Computed values

[r2SCAN on HSE06 geometries] GaN, nickel in an interstitial position (Niᵢ), charge +1, spin 1/2, about Cs symmetry, nucleus: Ga with 4 N at 1.90 to 2.04 Å and 1 Ni at 2.38 Å, 2.38 Å from the atom with the most spin (remark: the sign means little, as η is near 1): ⁶⁹Ga nuclear quadrupole coupling eQV_zz/h = 28.4 MHz
[r2SCAN on HSE06 geometries] β-Ga2O3 [C2/m], C on O's site next to a vacancy of O, charge +1, spin 1/2, on the O site with 3 Ga at a mean 1.91 Å and the O site with 4 Ga at a mean 2.01 Å, about Cs symmetry, nucleus: Ga with 4 O at 1.88 to 2.17 Å and 1 C at 1.91 Å, 1.91 Å from the atom with the most spin, mean of 2 alike (remark: this charge is never the stable one): ⁶⁹Ga nuclear quadrupole coupling eQV_zz/h = -57.6 MHz, Voronoi spin population of the atom = -0.003 electrons
[DD-PBE0 on HSE06 geometries] GaInO₄Zn [P2/m], fluorine-lithium pair (FO–LiZn), Ga and Zn ordered in rows, charge +2, spin 1, on the O site with 3 In and 1 Zn at a mean 2.12 Å, about C1 symmetry, nucleus: Ga with 5 O at 1.85 to 2.09 Å, 1.97 Å from the atom with the most spin, mean of 2 alike: ⁶⁹Ga nuclear quadrupole coupling eQV_zz/h = 22.4 MHz, Voronoi spin population of the atom = -0.010 electrons